Computed values

ScInO3 in #161, Ti at the In position (TiIn), 1 in 8
functional: PBEsol
energy of substitution: -2.9 eV

Sr2MgReO6 in #225, N at the O position (NO), 1 in 24
functional: r2SCAN
remark: doubtful
DOS near EF (about ±0.4 eV): 0.238 states/eV per atom
spin polarization P close to the Fermi level: 84.85 %

Ba2Ag2PBi in #187, Cs at the Ba position (CsBa), 25% Cs
functional: r2SCAN+D4
DOS near EF (about ±0.4 eV): 0.190 states/eV per atom

cubic TaC(001) surface, 4.5 Å film
functional: MS2
remark: doubtful: it includes the strain energy of another functional's geometry
γ_surf: 2.0 J m-2
experiment: TaC (phase not stated): mean surface energy 1.29 J/m² (1373 K)

CdZrN2 in #166
functional: PBEsol
remark: doubtful
directionally averaged hole effective mass (harmonic mean): 0.595 m₀

Nb2VN3 in #187, Ta at the Nb position (Ta_Nb) (site 1 of 2), 25% Ta
functional: r2SCAN
DOS near EF (about ±0.4 eV): 0.161 states/eV per atom

ordered Ga0.5Al1.5O3 in #146, Sn at the Al position (SnAl) (site 2 of 3), 8.33% Sn
functional: PBE+D3(BJ)
remark: doubtful
total spin magnetic moment of the cell: 0.926 μB

HfSnSe4(001) surface in #88, 13.7 Å film
functional: PBE
γ_surf: 0.3 J m-2